Computed values

PBE0-D3(BJ)//ωB97X-D3(BJ) run on gas-phase dissociative electron attachment e⁻ + 4-MeC6H4NH2 → C7H7⁻ (SMILES Cc1cc[c]cc1) + NH2, parent molecule: 4-methylaniline (remark: not checked against measurements) finished: 0 K thermochemical limit for the reaction = 3.53 eV